Crystal; Symmetry; Functional; Bulk electronic density of states at E_F [states/(eV atom)]
TiN; No. 225; RPBE on rescaled r²SCAN geometries; 0.440